First-principles data

Formula; Space group; System; Functional; Remark; Formation enthalpy [eV]
trigonal ordered W₀.₅Mo₀.₅B₂; P-3m1; neutral point defect v_B (site 4 of 4), pure-element reservoirs, 48-atom supercell; PET-OMAD-S (machine-learned potential); -; 0.54
Nb2WMoS8; Pmm2; neutral Mo-on-S antisite (site 4 of 4), 24-atom cell, from the pure elements; r2SCAN+rVV10; -; 3.97
ZnSiO3; C2/m; neutral Zn vacancy, 30-atom cell, from the pure elements; r2SCAN+rVV10; doubtful: it includes the strain energy of another functional's geometry; 6.52
trigonal WNbS₂Se₂; P3m1; neutral point defect S_Se (next to 3 Nb), pure-element reservoirs, 24-atom supercell; DFT (PBE); doubtful: it includes the strain energy of another functional's geometry; -0.54
hexagonal ordered Mg₁.₅Zn₀.₅In; P-62m; neutral point defect v_In, pure-element reservoirs, 36-atom supercell; DFT (PBEsol); doubtful: it includes the strain energy of another functional's geometry; 0.78
Ta5NbN3; Cm; neutral Ta interstitial, 27-atom cell, from the pure elements; DFT (PBEsol); doubtful: it includes the strain energy of another functional's geometry; 8.92
willemite-II Si3N4; I-43d; neutral H interstitial, 28-atom cell, Si-rich; DFT (PBE); doubtful: it includes the strain energy of another functional's geometry; 3.29
rock-salt PbSe; Fm-3m; neutral Pb vacancy, 32-atom cell, Pb-rich; DFT-LDA; -; 2.27
delta-MoN; P6₃mc; neutral point defect Nᵢ, 32-atom simulation cell, Mo-rich chemical potentials; DFT (PBEsol); -; 8.27
LiOH; -; neutral point defect v_O in a sheet, pure-element reservoirs, 24-atom supercell; revPBE; doubtful: it includes the strain energy of another functional's geometry; 3.91
GaAlAs2; Cm; neutral H interstitial, 32-atom cell, from the pure elements; r2SCAN meta-GGA; -; 1.94
TiRuIrAl; Cmm2; neutral Ir-on-Ru antisite, under +3.6% of biaxial strain in the (110) plane, 32-atom cell, from the pure elements; DFT (PBEsol); -; -0.07
tetragonal Pt₅InAs; P4/mmm; neutral point defect In_As, pure-element reservoirs, 28-atom supercell; DFT (PBE); -; 0.80
ZrTiN; Pmn21; neutral Ti vacancy, 24-atom cell, from the pure elements; r2SCAN+rVV10; doubtful: it includes the strain energy of another functional's geometry; 3.96
WMo3Se5Te3; P3m1; neutral Se-on-Te antisite (site 1 of 3), 36-atom cell, from the pure elements; vdW-DF-C09; doubtful: it includes the strain energy of another functional's geometry; -0.88
triclinic SnGeSb₄Te₈; P1; neutral point defect Sbᵢ, pure-element reservoirs, 28-atom supercell; DFT (PBE); -; 0.01
rhombohedral HfTaC₂; R-3m; neutral point defect v_Ta, pure-element reservoirs, 32-atom supercell; PET-OMAD-S (machine-learned potential); -; 6.14
RuPd2NiGe2; P-4m2; neutral Ni vacancy, 24-atom cell, from the pure elements; SevenNet-0 (machine-learned potential); -; 0.27
hexagonal YCo₃B₂; P6/mmm; neutral point defect v_Y, pure-element reservoirs, 36-atom supercell; MACE-MPA-0 (machine-learned potential); -; 3.06
GaAl6As5Sb2; Cm; neutral As-on-Sb antisite (next to 4 Al), 42-atom cell, from the pure elements; PW91; doubtful: it includes the strain energy of another functional's geometry; -1.04
cubic ordered Al₀.₇₅Ga₀.₂₅P; P-43m; neutral point defect Al_P, pure-element reservoirs, 32-atom supercell; DFT (PBEsol); doubtful: it includes the strain energy of another functional's geometry; 4.06
MgZnSSe; P3m1; neutral Se vacancy (next to 1 Mg and 3 Zn), 48-atom cell, from the pure elements; r2SCAN meta-GGA; -; 4.13
orthorhombic ordered Sn₀.₂₅Si₀.₇₅O₂; Cmmm; neutral point defect v_Si (site 2 of 2), pure-element reservoirs, 24-atom supercell; rSCAN; doubtful: it includes the strain energy of another functional's geometry; 14.39
hexagonal In₂GaAlO₆; P-6m2; neutral point defect Ga_In, pure-element reservoirs, 30-atom supercell; DFT-LDA; doubtful: it includes the strain energy of another functional's geometry; -0.34